Computed values

HSE06 predicts that rhombohedral CdSnF₆ in R3̄ has a calculated direct gap Eg^dir of 6.19 eV and a crystallographic density Dx of 4.22 g/cc.
r2SCAN gives orthorhombic NbBeB₄ in Cmmm a formation energy from the elements of -0.27 eV atom⁻¹.
PBE predicts that the (112) surface of tetragonal La₂Sb in I4/mmm has a vacuum work function of 2.92 eV.
r2SCAN predicts that Zn2GaCr3Se8 in R-3m has a largest atom-resolved magnetic moment of 2.90 Bohr magnetons, a saturation magnetisation μ_0M_s of 0.00 T and a lowest energy among non-FM spin configurations, referenced to FM of -11 meV per magnetic atom.
HSE06 predicts that Si2I3Br2 in P-1 has a calculated electronic band gap of 3.20 eV.
r2SCAN predicts that hexagonal ordered Ga₀.₂₅Al₀.₇₅N in P6₃mc has a formation energy from the elements of -1.38 eV atom⁻¹.
PBE predicts that tetragonal LiBeBN₂ in P4₂/m has a cell volume per atom of 9.1 A^3/atom.
HSE06 gives tetragonal K₂Cu₂TiSe₄ in P4₂/mcm a calculated electronic band gap of 2.18 eV.
PBEsol predicts that orthorhombic PbTcO₃ in Imma has a formation energy from the elements of -1.31 eV atom⁻¹.
HSE06 predicts that monoclinic CsNiO₂ in C2/c has an electronic band gap at the HSE06 level of 3.25 eV.
r²SCAN+rVV10 gives cubic Ba₂CdPb in Fm3̄m a magnetic moment of 0.00 μB per atom.
r2SCAN gives Ca2U2N5 in Cmcm a cell volume per atom of 15.8 A^3/atom.
r2SCAN predicts that hexagonal GdReC₂ in P6₃/mmc has a cell volume per atom of 12.3 A^3/atom.
r²SCAN+rVV10 gives CsCaAu3Bi2 in P-3m1 a bulk modulus B of 17 GPa.
r²SCAN+U gives monoclinic Na₂NiPdF₆ in P2₁/c a magnetic moment of 0.00 μB per atom.
r²SCAN+U gives RbZnNiF6 in Imma a formation energy from the elements of -2.44 eV atom⁻¹.
r2SCAN predicts that MnOsIrGa in F-43m has a magnetic moment of 0.00 μB per atom.
PBE gives tetragonal Li₂MnCl₆ in P4₂/mnm a cell volume per atom of 21.3 A^3/atom.
r²SCAN+rVV10 predicts that monoclinic TlCoMn₃O₈ in Cm has a modulus of elasticity in shear of 70 GPa and an E-modulus of 185 GPa.
PBE predicts that tetragonal Ca₂IrH₅ in P4/nmm has a cell volume per atom of 11.9 A^3/atom.
r2SCAN gives monoclinic NaOsO₃ in P2₁/m (spin-paired calculation) a formation energy from the elements of -1.42 eV atom⁻¹.
HSE06 predicts that PbHfF6 in P-6 has a calculated direct gap Eg^dir of 6.18 eV.
Measurements on Fe2O3 (haematite, R-3c) find a density of 5.3 g/cm³ (specific gravity). r²SCAN+U gives orthorhombic Fe₂O₃ in Pbca a crystallographic density Dx of 5.30 g/cc and a ΔE vs. competing phases of 32 meV/atom.
r2SCAN gives trigonal LiScZn₂Ge₂ in P3̄m1 a modulus of elasticity in shear of 49.5 GPa and an E-modulus of 122 GPa.
Experimentally, TlSe (I4/mcm) has a density of 8.15 g/cm³ (tetragonal). r²SCAN+rVV10 gives tetragonal TlSe in I4/mcm a crystallographic density Dx of 8.32 g/cc, a ΔE vs. competing phases of -26 meV/atom and a crystal binding energy relative to isolated atoms of 2.90 eV atom⁻¹.
r2SCAN gives Mg2Zn5Te7 in I-4m2 a formation energy from the elements of -0.70 eV atom⁻¹.
PBEsol+DMFT at 600 K with a fixed double counting gives hexagonal ZrMn₆Ge₅Si in P6̄m2 (double counting: fixed, kelvin: 600) a magnetic-ion PDOS normalized to the total DOS at the poorer DMFT gap edge (0 when the gap is absent or determined by a wide band) of 0.0 %.
PBE predicts that CsNbCl6 in R-3 has a crystallographic density Dx of 2.54 g/cc, a ΔE vs. competing phases of 10 meV/atom and a crystal binding energy relative to isolated atoms of 3.59 eV atom⁻¹.
r2SCAN predicts that tetragonal ThMn₂B₂ in I4/mmm has a formation energy from the elements of -0.30 eV atom⁻¹.
r2SCAN predicts that orthorhombic Sr₂Mn₃AsP₃ in Imm2 has a calculated direct gap Eg^dir of 0.22 eV.
PBEsol+DMFT at 600 K, paramagnetic gives Sr2CrMoO6 in Fm-3m (double counting: following, kelvin: 600) a DMFT bandgap Eg in the PM phase of 0.0 eV and a maximum persistent local moment μ_loc (one Cartesian component, paramagnetic DMFT) of 2.6 Bohr magnetons.
a fit to the RPA's screening (on r²SCAN's bands) gives cubic K₂SeBr₆ in Fm3̄m an inverse range of the dielectric screening of 1.15 Å⁻¹.